Calculated properties

According to LDA, an isolated sheet of BiMoN3 has a density of states within about 0.4 eV of the Fermi level of 0.173 states/eV per atom.

At the PBEsol level, an isolated sheet of WRe2S3Se3 shows a mean distance to the nearest neighbour of 2.415 Å, a height between the outermost atoms of 3.440 Å, a lattice constant a of 3.097 Å, a lattice constant b of 17.30 Å and a mean distance from Re to its 6 nearest neighbours of 2.452 Å.